Ru(0001), with a quarter layer of O in hcp hollows (2×2), band of the Hf-O stretch of O bonded to Hf and two Ru (one mode per cell) at the reacting site after the step HfCl4 → HfCl3* + Cl*, supercell cross-section 1.0 nm² by r²SCAN+rVV10 (remark: not checked against measurements; the product may have lower forms) => IIR per cell (E ⊥ surface) 8.8 km/mol
Si2N2O (amorphous surface, NH2: 1.7 nm⁻², OH: 3.4 nm⁻², NH: 3.4 nm⁻²), band of the Si-O stretch of OH bonded to Si (the higher in wavenumber of 2 such; 3 modes per cell), supercell cross-section 1.2 nm² by PBEsol (remark: not checked against measurements; one small patch, and a learned potential made the glass; rough, from few k-points) => integrated IR absorption intensity per cell, summed over both in-plane polarisations 490 km/mol
amorphous SiO2 surface carrying 4.1 × 10¹⁴ OH/cm², band of the Si-O stretch of OH bonded to Hf and Si (one mode per cell) at the reacting site after the step (O)2HfCl2* + H2O → (O)2HfCl(OH)* + HCl (earlier: HfCl4 binds at O-H and loses Cl as HCl, then the grafted group loses Cl as HCl to another O-H), supercell cross-section 1.5 nm² by PBEsol (remark: not checked against measurements; one small patch, and a learned potential made the glass; the product may have lower forms; rough, from few k-points) => integrated IR absorption intensity per cell, summed over both in-plane polarisations 340 km/mol
Ir(111) (clean), band of the antisymmetric N-C stretch of CH3 bonded to N (mixed with the rock of CH3 bonded to N; the lower in wavenumber of 2 such; one mode per cell) at the reacting site before the step NMe2* + H* → HNMe2 (earlier: HNMe2 dissociates at a bond to H), supercell cross-section 1.0 nm² by rev-vdW-DF2 (remark: not checked against measurements) => IIR per cell (E ⊥ surface) 0.0 km/mol
β-Si3N4(0001) with surface densities of 6.0 nm⁻² for NH2 and 6.0 nm⁻² for NH, band of the N-H stretch of hydrogen-bonded NH bonded to two Si (one mode per cell) at the reacting site after the step N-H* + HfI4 → N-HfI3* + HI, supercell cross-section 1.5 nm² by rev-vdW-DF2 (remark: not checked against measurements; the product may have lower forms) => IIR per cell (E ⊥ surface) 38 km/mol
hydroxylated α-Al2O3(0001) slab bearing 15.3 bridging OH per square nanometer of surface, band of the bend of OH bonded to two Al (mixed with the wag of CH2 bonded to C and Ru; the 2nd highest in wavenumber of 3 such; one mode per cell) at the reacting site after the step Ru(dmbd)(CO)3 → Ru(dmbd)(CO)2* + CO (dmbd = 2,3-dimethylbutadiene), supercell cross-section 1.4 nm² by r²SCAN+rVV10 (remark: not checked against measurements; the product may have lower forms) => IIR per cell (E ⊥ surface) 2.5 km/mol
otherwise H-terminated Si(110), band of the symmetric Ge-H stretch of GeH3 bonded to Ge (2 modes per cell) at the reacting site after the step Ge2H6(g) → GeH3* + GeH3* (at two bonded surface atoms (bare Ge and bare Ge)), supercell cross-section 1.3 nm² by rev-vdW-DF2 (remark: not checked against measurements; the product may have lower forms) => IIR per cell (E ⊥ surface) 66 km/mol
Mo(110) (clean), band of the Si-H stretch of SiH bonded to three Mo (one mode per cell) at the reacting site before the step SiH3* → SiH2* + H* (earlier: SiH4 dissociates at its bond to H), supercell cross-section 1.1 nm² by r²SCAN+rVV10 (remark: not checked against measurements) => IIR per cell (E ⊥ surface) 35 km/mol